Computed values

With optB88-vdW//rev-vdW-DF2, we obtain for CH₂CHOH/Rh(111) (remark: the same calculation in rev-vdW-DF2 missed its lab check on binding energies) a ΔG_ads (harmonic approximation, 200 °C, 10 Pa) of 0.02 eV, a ΔG_ads (harmonic approximation, 300 °C, 10 Pa) of 0.30 eV and a ΔG_ads (harmonic approximation, 400 °C, 10 Pa) of 0.57 eV.

With optB88-vdW//rev-vdW-DF2, we obtain for SiF2 adsorbed on Ni/Si-terminated NiSi(010) (axes b < a < c) (remark: the same calculation in rev-vdW-DF2 missed its lab check on binding energies; some starts fell apart, so it may be short-lived) a ΔG_ads (harmonic approximation, 200 °C, 10 Pa) of -0.84 eV, a ΔG_ads (harmonic approximation, 300 °C, 10 Pa) of -0.59 eV and a ΔG_ads (harmonic approximation, 400 °C, 10 Pa) of -0.33 eV.

Calculations on AlCpI2 adsorbed on Al-terminated Al3Ta(110) with r2SCAN+rVV10//rev-vdW-DF2 (remark: the same calculation in rev-vdW-DF2 missed its lab check on binding energies) yield a ΔG_ads (harmonic approximation, 200 °C, 10 Pa) of -1.17 eV, a ΔG_ads (harmonic approximation, 300 °C, 10 Pa) of -0.89 eV and a ΔG_ads (harmonic approximation, 400 °C, 10 Pa) of -0.60 eV.

Calculations on SiI₂ bound to the silicon-terminated (101̄1) face of hexagonal-phase MoSi₂ with RPBE//rev-vdW-DF2 (remark: the same calculation in rev-vdW-DF2 missed its lab check on binding energies; the surface itself rearranges) yield a ΔG_ads (harmonic approximation, 200 °C, 10 Pa) of -0.25 eV, a ΔG_ads (harmonic approximation, 300 °C, 10 Pa) of 0.02 eV and a ΔG_ads (harmonic approximation, 400 °C, 10 Pa) of 0.29 eV.

Calculations on ScCp3 adsorbed on Al/Sc-terminated Al3Sc(111) with r2SCAN+rVV10//rev-vdW-DF2 (remark: the same calculation in rev-vdW-DF2 missed its lab check on binding energies) yield a ΔG_ads (harmonic approximation, 200 °C, 10 Pa) of -0.12 eV, a ΔG_ads (harmonic approximation, 300 °C, 10 Pa) of 0.16 eV and a ΔG_ads (harmonic approximation, 400 °C, 10 Pa) of 0.43 eV.

Calculations on Al(EtCp) adsorbed on Al/Ni-terminated NiAl(110) with rev-vdW-DF2 (remark: this method missed its lab check on binding energies) yield a ΔG_ads (harmonic approximation, 200 °C, 10 Pa) of -1.15 eV, a ΔG_ads (harmonic approximation, 300 °C, 10 Pa) of -0.87 eV and a ΔG_ads (harmonic approximation, 400 °C, 10 Pa) of -0.60 eV.

Calculations on Mo((CH3)3CN)2Cl2 adsorbed on Mo(110) with optB88-vdW//rev-vdW-DF2 (remark: the same calculation in rev-vdW-DF2 missed its lab check on binding energies; some starts fell apart, so it may be short-lived) yield a ΔG_ads (harmonic approximation, 200 °C, 10 Pa) of -4.00 eV, a ΔG_ads (harmonic approximation, 300 °C, 10 Pa) of -3.67 eV and a ΔG_ads (harmonic approximation, 400 °C, 10 Pa) of -3.35 eV.

Calculations on cyclic CH₂CH₂CH₂CH₂CH₂CH₂ adsorbed on the Ru(101̄1) surface with r2SCAN+rVV10//rev-vdW-DF2 (remark: the same calculation in rev-vdW-DF2 missed its lab check on binding energies) yield a ΔG_ads (harmonic approximation, 200 °C, 10 Pa) of 0.18 eV, a ΔG_ads (harmonic approximation, 300 °C, 10 Pa) of 0.41 eV and a ΔG_ads (harmonic approximation, 400 °C, 10 Pa) of 0.64 eV.